Calculated properties

HSE06 on r2SCAN geometries run on amorphous InGaZnO₄ with a low mass density of 4.75 g cm⁻³, Zn atom (bonded to 4 O at 1.88 to 2.05 Å), defect-free, quenched sample 4 (remark: such values missed their lab check; a learned potential made the glass) finished: ⁶⁷Zn quadrupolar coupling constant C_Q = -17.0 MHz